Simulation summary

Within GGA-PBEsol, Mg3Cd2Zn3O8 (P3m1) is found to have a calculated maximum bandgap in the neighbourhood of the Fermi energy of 0.606 eV and a calculated energy gap between occupied and unoccupied states of 0.606 eV.